DFT results

crystal & symmetry & case & expt. & method & result \\
\hline
LaVS$_{4}$ (lanthanum vanadium sulfide) & P1 & - & - & r2SCAN+rVV10 & ΔH$_{f}$ -1.48 eV per atom \\
Ga & Fm-3m & no spin & - & r2SCAN & ΔH$_{f}$ 0.14 eV per atom \\
Hf2Si3Bi2 & Pmm2 & - & - & r2SCAN+rVV10 & ρ 9.85 g/cm3; energy relative to competing phases 189 meV/atom; atomisation energy per atom 5.02 eV per atom; total density of states (TDOS) at E$_{F}$ 0.51 per eV per atom \\
ordered Hg$_{0.5}$Cd$_{0.5}$O & Pnnm & - & - & r2SCAN+rVV10 & total magnetic moment per atom 0.00 μB/atom \\
Y2BiNiO6 & P1 & - & - & r2SCAN+U+rVV10 & maximum local magnetic moment 1.69 Bohr magnetons; magnetisation μ$_{0M}$ 0.00 T; energy change from FM to the most stable non-FM ordering -2 meV per magnetic atom \\
Sm2SiO5 & P21/c & - & density 6.36 g/cm³ & r2SCANh & ρ 6.43 g/cm3; energy relative to competing phases -53 meV/atom \\
Sr$_{6}$Y$_{2}$Al$_{4}$O$_{15}$ (strontium yttrium aluminum oxide) & C2 & - & - & derived from the RPA on formation and cohesion (on r2SCAN's orbitals) & E$_{form}$(RPA) normalised by the number of O atoms -6.13 eV \\
Au$_{2}$InSn$_{2}$Si$_{3}$ (gold indium tin silicide) & P-3m1 & - & - & r2SCAN & cell volume per atom 23.1 Å³/atom \\
YAg$_{2}$O$_{4}$ (yttrium silver oxide) & C2/c & - & - & r2SCAN & total magnetic moment per atom 0.00 μB/atom \\
InRhTiO5 & P-1 & - & - & r2SCAN & cell volume per atom 11.4 Å³/atom \\
KBC2O6 & I-42d & - & - & HSE06 & HSE06 Young's modulus 41 GPa; modulus of elasticity in shear 16 GPa; B 36 GPa; modulus of rigidity for the most compliant shear plane and direction 4.5 GPa; linear-to-volume compressibility ratio β$_{min}$/β$_{V}$ -20.1 % \\
Ag$_{4}$HfTiO$_{6}$ (silver hafnium titanium oxide) & P1 & non-spin-polarized & - & r2SCAN & cell volume per atom 14.0 Å³/atom \\